DFT results

r²SCAN-D4//ωB97X-D3(BJ) gives the gas-phase dissociative ionization e⁻ + InMe3(NH3) → InMe2(NH3) + CH3⁺ + 2 e⁻ (remark: not checked against measurements) a 0 K thermochemical threshold energy of 12.69 eV.
LDA gives wurtzite AlN with B on 4.17% of the cation sites (stress-free, one quasi-random Al46B2N48 cell, uniform polarization reversal through the layered hexagonal structure) a spontaneous polarization P_s (half the switched charge along c) of 138.2 μC/cm².
r²SCAN with half a core hole predicts that an O atom (neighbours Zn at 1.94 Å (which has 4 O), In at 2.07 Å (6 O), In at 2.14 Å (5 O)) in amorphous phase of In-Ga-Zn-O with 3:1:1 cation stoichiometry (defect-free quenched configuration #1, spectral broadening 1 eV, measured ZnO peak used as the energy calibration standard) (remark: such values missed their lab check; a learned potential made the glass) has an oxygen K-edge photoabsorption onset (defined by σ reaching 0.25 Mb) of 530.94 eV, a center of gravity of the O K-edge absorption from 528 to 548 eV of 538.38 eV, an O K-edge NEXAFS peak position (1st of 3) of 533.3 eV, an O K-edge XAS peak position (peak 2 of 3) of 535.6 eV and an energy of the 3rd of 3 peaks in the O K-edge XAS spectrum of 541.5 eV.
r²SCAN-D4//ωB97X-D3(BJ) gives gaseous PH2I (name: iodophosphine) (remark: not checked against measurements) an adiabatic ionization energy of 9.05 eV, a vertical electron affinity EA_v of 0.21 eV, an electron affinity (adiabatic) of 1.36 eV and a VDE of the anion of 2.35 eV.
rev-vdW-DF2 gives the reaction Ru(PhEt)* → Ru* + PhEt* on Ru(10-11) (PhEt: ethylbenzene) (remark: close to its periodic image, so may depend on the cell's size; DFT didn't follow the whole path) a length of the breaking Ru-C bond in the transition state of 3.22 angstrom, a magnitude of the TS imaginary frequency with the slab atoms held fixed of 65 1/cm, a net Bader charge on the adsorbate in the activated complex of -0.52 e and a ZPE correction to the forward barrier of -0.11 eV.
transition-state theory on rev-vdW-DF2//r²SCAN+rVV10 gives the reaction O-H* + HfCp2Me2 → O-Hf(C5H5)Me2* + CpH (HfCp2Me2 = bis(cyclopentadienyl)dimethylhafnium) at a full inhibitor layer of acetic acid (bound by AcOH + OH* → C2H3O2* + H2O; 6.7 per nm²), less one molecule per cell, on a-HfO2 slab with 6.7 surface OH per nm² (supercell area 1.19 nm², p_gas = 10 Pa) (remark: not checked against measurements; a surface atom is drawn up, over an unknown barrier; from a constrained structure, not a true saddle; one patch of a glass that a learned potential made; with estimated vibrations) a log10 of the surface reaction rate constant relative to the adsorbed state, k in s⁻¹, T = 250 °C of -12.6.
LAK on r²SCAN geometries predicts that an O atom (bonded to 2 In and 1 Ga; 1.64 Å from the defect) at interstitial H (charge -1; as a hydroxyl; nearest metals Ga at 2.5 Å, Ga at 2.6 Å, Zn at 2.6 Å, In at 2.7 Å and Ga at 2.8 Å) in amorphous InGaZnO4 (cooled at 270 K/ps) (remark: such values missed their lab check; a learned potential made the glass; it may ionize in a larger cell; metals trap two of the electrons, and in HSE06 such forms are almost never as stable as charge +1; includes a lasting rearrangement of the glass) has a ¹⁷O quadrupole coupling C_Q (eQV_zz/h) of -3.30 MHz.
ωB97M-V//ωB97X-D3(BJ) gives gaseous Ir(CO)(PF3) (name: carbonyl(trifluorophosphine)iridium) (remark: not checked against measurements; unsure, as CCSD(T) disagrees; includes a large, rough spin-orbit shift) a vertical electron affinity EA_v of 0.98 eV.
RPBE ΔSCF on r²SCAN+rVV10 geometries gives a surface Co atom (bonded to 7 Si, and to Si of the adsorbate; 0.5 Å below the adsorbate-free surface's top heavy atom) beside reacted SiH2Cl2 (split into ClH2Si (on Co and Si) and Cl (on Co and Si)) on clean Si-Co-Si trilayer-terminated CoSi2(111) (surface coverage 0.91 nm⁻²) (remark: its lab check passed, but had no case like this; its calibration, in a metal, may not carry over; other products may be lower) a Co 2p3/2 core-level binding energy (CLBE, Fermi-level reference, aligned to one measured peak) of 778.91 eV.
r²SCAN ΔSCF on r²SCAN+rVV10 geometries gives a Ru atom (bonded to 6 C, and to 2 O and Mo of the surface) of intact adsorbed (benzene)(1,3-cyclohexadiene)ruthenium on Mo(110)-(2×1) with 0.5 ML of O in threefold hollow sites (surface coverage 0.89 nm⁻²) (remark: not checked against measurements; partly dissociated, with a bond stretched by over 18%; at best metastable, as a reacted form is lower; less sure for a transition metal in a compound) a core-level Ru 3d5/2 binding-energy shift (relative to Ru bonded to 10 C in gaseous Ru(C6H6)(chd), after adding the adsorbate-free surface's work function) of -0.42 eV, an initial-state part of the Ru 3d5/2 shift (relative to Ru bonded to 10 C in gaseous Ru(C6H6)(chd), after adding the adsorbate-free surface's work function) of 1.83 eV and a final-state (screening) part of the Ru 3d5/2 shift (relative to Ru bonded to 10 C in gaseous Ru(C6H6)(chd), after adding the adsorbate-free surface's work function) of -2.25 eV.
ωB97M-V/SMD//B3LYP-D4 predicts that the first intermediate in the aqueous cleavage of the Si-Si bond of SiH(OH)-Si on an edge of a ten-atom cage cut from silicon and capped with H, as on a (100) face (a cluster model of silicon) by F⁻ (3 further explicit waters, etchant at 1 mol/L, associative path; at this point: adduct) has a Si-Si Wiberg bond order (bond to the leaving group) of 0.75, an IAO net charge q(Si) of the central atom of 0.97 e, an IAO atomic charge on the departing Si atom of -0.11 e and a Wiberg index of the Si–F bond just formed of 0.37.
PBEsol ΔSCF on r²SCAN+rVV10 geometries predicts that a surface Ti atom (bonded to 8 Si, and to N of the adsorbate; 0.1 Å below the adsorbate-free surface's top heavy atom) beside reacted N2O (split into N2 (on Ti) and O (on Si and Ti)) on bare C54-phase TiSi2(001) (surface coverage 0.64 nm⁻²) (remark: its lab check passed, but had no case like this; the thin slab distorts; the surface is metastable, as it has a lower form; its calibration, in a metal, may not carry over; other products may be lower) has a Ti 2p3/2 core-level binding energy (CLBE, Fermi-level reference, aligned to one measured peak) of 453.61 eV.
HSE06 gives a La substitutional on Zr (La_Zr) in monoclinic zirconia (space group P2_1/c) (charge +2, spin 3/2, about C1 symmetry, nucleus: O with 2 Zr at 2.06 to 2.24 Å, 1 O at 2.31 Å and 1 La at 2.37 Å, 6.0 Å from the atom with the most spin, mean of 2 alike) (remark: a lower, rearranged state exists) a ¹⁷O principal hyperfine coupling constant (smallest in magnitude) of 6.78 MHz, a ¹⁷O principal hyperfine coupling constant (middle by magnitude) of 7.10 MHz, a principal component of A(¹⁷O) with the largest absolute value of -74.4 MHz and a core spin-polarisation contribution to A_iso(¹⁷O) of 23.3 MHz.
PBEsol predicts that Ge-doped rutile TiO2 (4 Ge replacing Ti in 8 formula units) (one quasirandom arrangement, zero-stress geometry, space group Cm (No. 8), ideal rutile axis convention a ≤ b, one domain, strain clamped, 0 K) (remark: the same calculation in r2SCAN+rVV10 missed its lab check; the cell is polar, so this may be a frozen ferroelectric's response; undoped rutile TiO2 comes out much too soft) has a mean zero-frequency dielectric permittivity ε(0) of 43.3, a static κ along the a axis of 45.3, a static relative permittivity along the b axis of 45.3 and a static dielectric constant along c of 39.3.
RPBE//rev-vdW-DF2 predicts that the fragmentation of surface-bound Al(N(CH3)2)(Cp) into the adsorbates Al(Cp) and N(CH3)2 on Al3Sc(111) terminated by aluminum and scandium (remark: this method puts whole depositions too far uphill) has a surface reaction energy ΔE, each adsorbate in its own cell of -0.09 eV.
transition-state theory on optB88-vdW//r²SCAN+rVV10 predicts that the reaction [CH3S]* + HfCl4 → Cl* + [CH3S]HfCl3 at a full inhibitor layer of methanethiol (bound by MeSH → CH3S* + ½ H2; 8.1 per nm²) on clean W(110) (supercell area 1.48 nm², p_gas = 10 Pa) (remark: not checked against measurements; from a constrained structure, not a true saddle; with estimated vibrations) has a log10 of the surface reaction rate constant relative to the adsorbed state, k in s⁻¹, T = 250 °C of -8.4.
transition-state theory on HSE06-D3(BJ)//r²SCAN+rVV10 predicts that the reaction N-H* + MoOF4 → N-MoOF3* + HF on AlN(0001) slab in which three of every four top aluminum atoms carry NH2 and the fourth carries NH3 (supercell area 1.00 nm², p_gas = 10 Pa) (remark: not checked against measurements; other bonds change too; the polar slab has an unscreened field; with estimated vibrations) has an Arrhenius activation energy for product desorption into the gas phase at 250 °C of 0.56 eV and a log10 of the desorption rate constant of the gaseous product in s⁻¹ at 250 °C of 9.9.
rev-vdW-DF2 gives the conversion of MoO(OH)N* and H* to MoON* and H2O* on the mixed Mo–N termination of β-Mo2N(001) (remark: this method missed its lab check; the saddle is only one stage's, and another may be higher; DFT didn't follow the whole path) a transition-state energy relative to the separately adsorbed reactants of 1.85 eV.
RPBE//rev-vdW-DF2 predicts that the reaction Ir(hfac)(CO)2* + O* → Ir(CF3C(O)CC(CF3)O)(CO)2* + OH* on Ir(111) (hfac: hexafluoroacetylacetonate) (remark: this method puts whole depositions too far uphill) has a surface reaction energy ΔE, each adsorbate in its own cell of 0.05 eV.
PBE0-D3(BJ) predicts that gaseous SbH2(OEt) has a molecular dipole moment of 0.95 D, an ε_HOMO of -7.61 eV, a computed E_gap (HOMO-LUMO) of 6.52 eV, a zero-point correction of 219.2 kJ/mol, a standard-state entropy at 298 K of 337 J/(mol K) and a calculated harmonic wavenumber of the strongest IR absorption band of 1907 1/cm.
r²SCAN+rVV10 gives one CO2 molecule in hydrogen-free silicon oxycarbide glass with 9 atomic percent carbon (simulated as Si42C10O64) (lowest-energy site in one cell, centered 2.86 Å from the nearest atom of the pristine glass, shortest contact C–O 2.86 Å) (remark: not checked against measurements; the glass is a bond-switching model; for the intact gas, which may also react with the glass) an insertion energy (from the gas phase, negative when bound) of -0.52 eV and a solution-energy zero-point correction ΔE_ZPE of 0.02 eV.
r²SCAN gives an O atom (bonded to 1 In, 1 Ga and 3 Zn; to 1 In, 1 Ga and 2 Zn without the defect; 3.31 Å from the defect) at interstitial H (charge +1; as a hydroxyl; nearest metals Zn at 2.3 Å, Zn at 2.4 Å, Zn at 2.4 Å, In at 2.5 Å and Zn at 2.6 Å) in amorphous phase of In-Ga-Zn-O with 1:1:4 cation stoichiometry (remark: such values missed their lab check; a learned potential made the glass; includes a lasting rearrangement of the glass) a ¹⁷O quadrupole coupling C_Q (eQV_zz/h) of -2.12 MHz and a η (EFG) of 0.82.
ωB97X-V gives gaseous Ru(OSi(OH)3)(C2H5)(CO)2 an electric dipole moment of 2.37 D.
binary-encounter-Bethe (BEB) theory on Hartree-Fock orbitals with an ωB97M-V threshold predicts that gaseous MoCpCl(CO)3 (name: tricarbonylchloro(cyclopentadienyl)molybdenum) (remark: not checked against measurements; Hartree-Fock's electronic state may differ from DFT's) has a ⟨σ_ion v⟩ for Maxwellian electrons at kT_e = 2 eV of 8.7e-16 m³/s, a ⟨σ_ion v⟩ for Maxwellian electrons at kT_e = 3 eV of 5.8e-15 m³/s, a ⟨σ_ion v⟩ for Maxwellian electrons at kT_e = 5 eV of 3.4e-14 m³/s and a ⟨σ_ion v⟩ for Maxwellian electrons at kT_e = 10 eV of 1.7e-13 m³/s.